DFT results

r²SCAN+SOC gives Pd3Se in Cmcm a mean density of states in a window of roughly ±0.2 eV centred on EF of 0.345 states/eV per atom. BEEF-vdW gives Ta3Mo in P4/nmm a mean density of states in a window of roughly ±0.2 eV centred on EF of 1.112 states/eV per atom. DFT-PBEsol predicts that the CrB-type MnB(100) surface (d_slab = 8.7 Å) has a mean density of states in a window of roughly ±0.2 eV centred on EF of 0.710 states/eV per atom, a spin polarization near the Fermi level of 9.27 % and a largest local magnetic moment (spin contribution) of 2.468 μB. DFT (r2SCAN) gives Ba2Pt6SiAs in R-3m a mean density of states in a window of roughly ±0.2 eV centred on EF of 0.385 states/eV per atom.